Computed values

## Ru2RhNiAl4 (Pmm2), -1% uniaxial strain along [100]
PBEsol results
density of states within about 0.2 eV of the Fermi level: 0.238 states/eV per atom
energy relative to the unstrained cell: 1.107 meV/atom
uniaxial stress, positive in tension: -2.736 GPa

## Nb<sub>2</sub>Cr<sub>3</sub>Mo (R-3m), under biaxial strain of +1% in the (0001) plane
r2SCAN+SOC results
density of states within about 0.2 eV of the Fermi level: 1.096 states/eV per atom
energy relative to the unstrained cell: 2.667 meV/atom
mean in-plane stress, positive in tension: 2.748 GPa